Calculated properties

formula; case; functional; remark; result
clean Mo(110); ordered monolayer of the phosphonic acid C10H6F17O3P (R-PO(OH)2 → RPO3* + H2, R = 1H,1H,2H,2H-perfluorodecyl); r2SCAN+rVV10 on rev-vdW-DF2 geometries; "not checked against measurements; a small difference, which magnifies errors"; "energy change per molecule added on taking the packing density from 2.38 to 2.86 per nm² (negative if energy is released) -4.5 eV; energy change per molecule added on taking the packing density from 2.86 to 3.58 per nm² (negative if energy is released) -4.5 eV"
unmodified TiN (100) surface; ordered monolayer of the phosphonic acid C12H27O3P (R-PO(OH)2 → RPO3H* + ½ H2, R = dodecyl); BEEF-vdW on rev-vdW-DF2 geometries; "not checked against measurements; a small difference, which magnifies errors"; "energy change per molecule added on taking the packing density from 3.20 to 3.74 per nm² (negative if energy is released) -1.6 eV; energy change per molecule added on taking the packing density from 3.74 to 4.48 per nm² (negative if energy is released) -4.5 eV"
clean W(110); inhibitor layer of aniline (bound by aniline → C6H6N* + ½ H2), 1.48 nm² cell; RPBE//r2SCAN+rVV10; r2SCAN+rVV10 missed its lab check on layers' densities and losses; "reaction energy per additional molecule on increasing the coverage from 0 to 0.7 nm⁻² -0.77 eV; reaction energy per additional molecule on increasing the coverage from 0.7 to 1.3 nm⁻² -0.90 eV"
amorphous SiO2 with 4.1 OH per nm²; inhibitor layer of aniline (bound by aniline + OH* → C6H6N* + H2O), 1.45 nm² cell; r2SCAN+rVV10; "this method missed its lab check on layers' densities and losses; one patch of a glass that a learned potential made; the full layer is unfavourable at 200 °C and 100 Pa; the slab has a lower form; this layer may not form"; "reaction energy per additional molecule on increasing the coverage from 2.8 to 3.4 nm⁻² 0.31 eV; reaction energy per additional molecule on increasing the coverage from 3.4 to 4.1 nm⁻² 0.77 eV"
clean Cu(111); ordered monolayer of the thiol C11H25NS (R-SH → RS* + ½ H2, R = 11-aminoundecyl); optB88-vdW on rev-vdW-DF2 geometries; "not checked against measurements; without the metal adatoms that real thiolates bind; a small difference, which magnifies errors"; "energy change per molecule added on taking the packing density from 3.64 to 4.55 per nm² (negative if energy is released) -2.5 eV; energy change per molecule added on taking the packing density from 4.55 to 5.21 per nm² (negative if energy is released) -2.3 eV"
bare Ru(0001); inhibitor layer of methoxytrimethylsilane (bound by SiMe3(OMe) → SiC4H11O* + ½ H2), 1.57 nm² cell; rev-vdW-DF2//r2SCAN+rVV10; r2SCAN+rVV10 missed its lab check on layers' densities and losses; reaction energy per additional molecule on increasing the coverage from 0 to 0.6 nm⁻² -0.97 eV
pristine (-111) facet of monoclinic-phase HfO2; ordered monolayer of the amine C6H7N (R-NH2 → RNH2*, R = phenyl); BEEF-vdW on rev-vdW-DF2 geometries; "not checked against measurements; a small difference, which magnifies errors; at one density or more, protons moved, so the layer isn't quite the equation's product"; energy change per molecule added on taking the packing density from 2.29 to 4.58 per nm² (negative if energy is released) -0.2 eV
clean Ir(111); ordered monolayer of the thiol C8H18S (R-SH → RS* + ½ H2, R = octyl); rev-vdW-DF2; "not checked against measurements; a thicker slab probably binds a little more strongly; a small difference, which magnifies errors"; "energy change per molecule added on taking the packing density from 3.93 to 4.49 per nm² (negative if energy is released) -2.0 eV; energy change per molecule added on taking the packing density from 4.49 to 5.24 per nm² (negative if energy is released) -1.3 eV"
clean Au(111); ordered monolayer of the thiol C10H5F17S (R-SH → RS* + ½ H2, R = 1H,1H,2H,2H-perfluorodecyl); r2SCAN+rVV10 on rev-vdW-DF2 geometries; "not checked against measurements; without the metal adatoms that real thiolates bind; without the herringbone reconstruction; a small difference, which magnifies errors"; "energy change per molecule added on taking the packing density from 2.29 to 2.75 per nm² (negative if energy is released) -1.4 eV; energy change per molecule added on taking the packing density from 2.75 to 3.43 per nm² (negative if energy is released) -1.1 eV"
dimerized (100) face of Si0.5Ge0.5 (2×1 reconstruction, every dimer atom singly H-terminated); inhibitor layer of (dimethylamino)trimethylsilane (bound by SiMe3(NMe2) + H* → SiC3H9* + C2H7N), 1.22 nm² cell; r2SCAN+rVV10; "this method missed its lab check on layers' densities and losses; this layer may not form"; "reaction energy per additional molecule on increasing the coverage from 0 to 0.8 nm⁻² -0.08 eV; reaction energy per additional molecule on increasing the coverage from 0.8 to 1.6 nm⁻² -0.11 eV; reaction energy per additional molecule on increasing the coverage from 1.6 to 2.4 nm⁻² 0.29 eV; reaction energy per additional molecule on increasing the coverage from 2.4 to 3.3 nm⁻² 0.50 eV"
bare Co(0001); ordered monolayer of the phosphonic acid C8H19O3P (R-PO(OH)2 → RPO3H* + ½ H2, R = octyl); optB88-vdW on rev-vdW-DF2 geometries; "not checked against measurements; a small difference, which magnifies errors"; "energy change per molecule added on taking the packing density from 3.17 to 3.81 per nm² (negative if energy is released) -2.6 eV; energy change per molecule added on taking the packing density from 3.81 to 4.76 per nm² (negative if energy is released) -3.0 eV"
unmodified Cu2O (111) surface; ordered monolayer of the thiol C6H6S (R-SH → RS* + H*, R = phenyl, H* on a surface anion); r2SCAN+rVV10 on rev-vdW-DF2 geometries; "not checked against measurements; a non-stoichiometric surface may be more stable; a small difference, which magnifies errors; at one density or more, the molecules pull a cation off the surface, and may etch it; at one density or more, includes a rearrangement of the surface"; energy change per molecule added on taking the packing density from 3.23 to 4.84 per nm² (negative if energy is released) -1.5 eV
Si(111):H (1 H per topmost Si); ordered monolayer of the alkene C4H8 (Si-H* + R-CH=CH2 → Si-CH2CH2R*, R = ethyl); BEEF-vdW on rev-vdW-DF2 geometries; "not checked against measurements; a small difference, which magnifies errors"; "energy change per molecule added on taking the packing density from 3.13 to 3.91 per nm² (negative if energy is released) -1.2 eV; energy change per molecule added on taking the packing density from 3.91 to 5.21 per nm² (negative if energy is released) 0.2 eV"
bare α-Al2O3(0001); ordered monolayer of the carboxylic acid C12H24O2 (R-COOH → RCOO* + H*, R = undecyl, H* on a surface anion); rev-vdW-DF2; "not checked against measurements; a small difference, which magnifies errors"; "energy change per molecule added on taking the packing density from 2.56 to 3.41 per nm² (negative if energy is released) -3.8 eV; energy change per molecule added on taking the packing density from 3.41 to 5.11 per nm² (negative if energy is released) -2.7 eV"
bare rutile SnO2(110); ordered monolayer of the thiol C18H38S (R-SH → RS* + H*, R = octadecyl, H* on a surface anion); rev-vdW-DF2; "not checked against measurements; sensitive to the slab's thickness; a small difference, which magnifies errors; at one density or more, the slab's gap closes, so charge may pass between its sides"; energy change per molecule added on taking the packing density from 3.11 to 4.66 per nm² (negative if energy is released) -1.6 eV
amorphous WO3 with 4.1 OH per nm² (a model of tungsten's native oxide); inhibitor layer of bis(dimethylamino)dimethylsilane (bound by SiMe2(NMe2)2 + 2 H* → SiC4H13N* + C2H7N), 1.46 nm² cell; rev-vdW-DF2//r2SCAN+rVV10; "r2SCAN+rVV10 missed its lab check on layers' densities and losses; one patch of a glass that a learned potential made; the first product reacted further"; "reaction energy per additional molecule on increasing the coverage from 0 to 0.7 nm⁻² -1.69 eV; reaction energy per additional molecule on increasing the coverage from 0.7 to 1.4 nm⁻² -1.29 eV; reaction energy per additional molecule on increasing the coverage from 1.4 to 2 nm⁻² -0.55 eV"